Simulation summary

| Compound | Theory | Remark | Additional step-edge barrier for hopping down, taken as descent saddle energy minus terrace saddle energy [eV] |
|---|---|---|---|
| a single Al adatom at a B step (with a triangular microfacet) of Zn(0001) | r2SCAN+rVV10 | this method missed its lab check on barriers; the adatom is metastable, as it's lower once it enters or rearranges the surface; probably depends on the cell's size; the saddle is unconfirmed | 0.230 |